Within r²SCAN, intermetallic La3Cu3Bi4 [I-43d, No. 220] (+2% strain along the [110] axis, no transverse cell relaxation) is found to have a mean distance to the nearest neighbour of 2.891 Å, a shortest distance from La to its first shell of neighbours of 3.095 Å and a longest distance from La to its first shell of neighbours of 3.608 Å.
Within PBEsol, Fe5SnAl4 [P4/mmm] (on the lattice of Fe5GaAl4) is found to have a mean distance to the nearest neighbour of 2.453 Å and a mean distance from the Sn site to its 8 nearest neighbours of 2.562 Å.
Within r²SCAN, zirconium gallium silicide (Zr6GaSi) [P-6m2, No. 187] (with the lattice vectors of Ti6GaSi) is found to have a mean distance to the nearest neighbour of 2.735 Å and a mean distance from the Zr site to its 12 nearest neighbours of 2.824 Å.
Within HSE06+D3, IrSeF [P3m1, No. 156] (with the lattice vectors of IrSF) is found to have a mean distance to the nearest neighbour of 2.300 Å and a mean distance from the Se site to its 3 nearest neighbours of 2.329 Å.
SnGe5Se12 [C2, No. 5] (+2% strain along the [100] axis, no transverse cell relaxation) was studied in r²SCAN, where its mean distance to the nearest neighbour equals 2.381 Å, its shortest distance from Sn to its first shell of neighbours equals 2.552 Å and its longest distance from Sn to its first shell of neighbours equals 2.563 Å.
Within PBEsol, Zn2SiSe4 [Fd-3m, No. 227] (with the lattice vectors of Ni2SiSe4) is found to have a mean distance to the nearest neighbour of 2.319 Å and a mean distance from the Zn site to its 6 nearest neighbours of 2.491 Å.
intermetallic LaSn [Cmcm, No. 63] (shear strain of +1.5% between the [100] and [010] directions) was studied in r²SCAN, where its mean distance to the nearest neighbour equals 3.186 Å, its shortest distance from La to its first shell of neighbours equals 3.331 Å and its longest distance from La to its first shell of neighbours equals 3.623 Å.
Within r2SCAN+rVV10, Ti2ZrSe5Te [P3m1, No. 156] ((0001) biaxial strain, ε∥ = +3%, ε⊥ = 0) is found to have a mean distance to the nearest neighbour of 2.650 Å, a shortest distance from Se to its first shell of neighbours of 2.559 Å and a longest distance from Se to its first shell of neighbours of 2.696 Å.
Within r²SCAN, intermetallic MnIrZn4 [C2/m, No. 12] (+1.5% strain along the [100] axis, no transverse cell relaxation) is found to have a mean distance to the nearest neighbour of 2.510 Å, a shortest distance from Mn to its first shell of neighbours of 2.683 Å and a longest distance from Mn to its first shell of neighbours of 2.814 Å.
Within r²SCAN, YAg2Ga2 [I4/mmm] (on the lattice of YAg2Al2) is found to have a mean distance to the nearest neighbour of 2.725 Å and a mean distance from the Ga site to its 8 nearest neighbours of 2.780 Å.
intermetallic Mn5FePt2Ni8 [P-1, No. 2] ((001) biaxial strain, ε∥ = -3%, ε⊥ = 0) was studied in PBEsol (remark: doubtful), where its mean distance to the nearest neighbour equals 2.445 Å, its shortest distance from Ni to its first shell of neighbours equals 2.432 Å and its longest distance from Ni to its first shell of neighbours equals 2.674 Å.
Within r²SCAN, intermetallic Cu5Sn [R32, No. 155] (shear strain of +1.5% between the [1-100] and [0001] directions) is found to have a mean distance to the nearest neighbour of 2.598 Å, a shortest distance from Cu to its first shell of neighbours of 2.570 Å and a longest distance from Cu to its first shell of neighbours of 2.702 Å.
Within PBEsol, intermetallic W2Ru7Co [P3m1, No. 156] (shear strain of +6.75% between the [1-100] and [0001] directions) is found to have a mean distance to the nearest neighbour of 2.556 Å, a shortest distance from Ru to its first shell of neighbours of 2.488 Å and a longest distance from Ru to its first shell of neighbours of 2.865 Å.
Within r²SCAN, CaLaAlSn [Amm2] (on the lattice of CaLaGaSn) is found to have a mean distance to the nearest neighbour of 3.022 Å and a mean distance from the Al site to its 2 nearest neighbours of 2.777 Å.
Within PBEsol, intermetallic Fe2PtMn3Ni2 [R3m, No. 160] (with the lattice vectors of Fe2CoMn3Ni2) is found to have a mean distance to the nearest neighbour of 2.375 Å and a mean distance from the Pt site to its 12 nearest neighbours of 2.527 Å.
Within PBEsol, strontium nickel manganese germanide (SrNiMnGe2) [I-4m2, No. 119] (with the lattice vectors of SrPdMnGe2) is found to have a mean distance to the nearest neighbour of 2.613 Å and a mean distance from the Ni site to its 4 nearest neighbours of 2.431 Å.
Bi2CF2 [P-3m1] (on the lattice of Y2CF2) was studied in PBEsol, where its mean distance to the nearest neighbour equals 2.408 Å and its mean distance from the Bi site to its 7 nearest neighbours equals 2.448 Å.
In2PAs [Pm, No. 6] ((001) biaxial strain, ε∥ = +2.4%, ε⊥ = 0) was studied in r²SCAN, where its mean distance to the nearest neighbour equals 2.611 Å, its shortest distance from P to its first shell of neighbours equals 2.586 Å and its longest distance from P to its first shell of neighbours equals 2.623 Å.
Within PBEsol, magnesium cadmium tin oxide (MgCd2Sn2O5) [Cm, No. 8] (with the lattice vectors of MgCd2Zn2O5) is found to have a mean distance to the nearest neighbour of 2.019 Å and a mean distance from the Sn site to its 4 nearest neighbours of 2.228 Å.
intermetallic RhAg3Cu4 [P2/m, No. 10] ((001) biaxial strain, ε∥ = +2.4%, ε⊥ = 0) was studied in r²SCAN, where its mean distance to the nearest neighbour equals 2.660 Å, its shortest distance from Ag to its first shell of neighbours equals 2.644 Å and its longest distance from Ag to its first shell of neighbours equals 2.851 Å.
scandium oxide (Sc2O3) [C2/m, No. 12] (shear strain of +1.2% between the [001] and [010] directions) was studied in r²SCAN, where its mean distance to the nearest neighbour equals 2.037 Å, its shortest distance from Sc to its first shell of neighbours equals 2.003 Å and its longest distance from Sc to its first shell of neighbours equals 2.363 Å.
Within HSE06+D3, C7H5P [Pc] (on the lattice of C7H5As) is found to have a mean distance to the nearest neighbour of 1.164 Å and a mean distance from the P site to its 2 nearest neighbours of 1.719 Å.
Within PBEsol, In5AlSb3As3 [P3m1, No. 156] is found to have a mean distance to the nearest neighbour of 2.670 Å, a lattice constant a of 4.418 Å, a lattice constant c of 21.66 Å and a mean distance from the In site to its 4 nearest neighbours of 2.713 Å.
MgMn3SeTe3 [Amm2] (on the lattice of MgZn3SeTe3) was studied in HSE06, where its mean distance to the nearest neighbour equals 2.609 Å and its mean distance from the Mn site to its 4 nearest neighbours equals 2.641 Å.